Simulation summary

[WC] In7Sc3 (#2), Hf-for-Sc substitution (next to 10 In and 2 Sc), 1/9 substitution (remark: doubtful: it includes the strain energy of another functional's geometry): substitution energy = 0.74 eV
[DFT (PBEsol)] HfMgZn2 (#225), Au-for-Zn substitution, 1/16 substitution: substitution energy = -1.01 eV
[HSE06 hybrid DFT] Mo13Nb3 (#38), Re-for-Mo substitution (site 6 of 7), 1/26 substitution: substitution energy = -0.27 eV
[MACE-MPA-0 (machine-learned potential)] η-carbide CCr3Nb3, vanadium-for-Cr substitution (6-fold site), 1/12 substitution: substitution energy = 0.02 eV
[r2SCAN meta-GGA] Al6BP7 (#160), Se-for-P substitution (site 4 of 7), 1/21 substitution: substitution energy = 0.79 eV
[r2SCAN meta-GGA] Hf3C2Sn (P63/mmc), Cd substituting for Sn, 1 in 6: substitution energy = 0.39 eV
[SevenNet-0 (machine-learned potential)] LuSi2NbO8 (I-4), Ge substituting for Si (site 2 of 2), 1 in 8: substitution energy = 3.21 eV
[optB88-vdW] MgO3Si post-perovskite (#63), Sn-for-Si substitution, 1/12 substitution (remark: doubtful: it includes the strain energy of another functional's geometry): substitution energy = 4.04 eV